Crystal & Case & Functional & Remark & Vertical defect level above the valence band edge of amorphous Hf$_{0.5}$Zr$_{0.5}$O$_2$, charge state +2 to +1 [eV] & Reorganization energy in the final charge state, q = +2 → +1 [eV] & ΔQ (+2/+1) [amu^½ Å] \\
\hline
interstitial-type O defect near the boundary of non-crystalline Hf$_{0.5}$Zr$_{0.5}$O$_2$ on non-crystalline SiO$_2$ & located 4.0 Å from interface 1 within a-Hf$_{0.5}$Zr$_{0.5}$O$_2$, at q = +2 bonded to 3 Hf + 1 O, at q = -2 bonded to 1 Hf + 1 Si & hybrid DFT (HSE06) & one site in one model; a metastable level; the glass itself may hold the carrier; includes a wider rearrangement of the stack; the defect moves or rebonds away from this site; not converged with the cell's size; this method missed its lab check; includes rebonding & 5.04 & 4.29 & 6.5 \\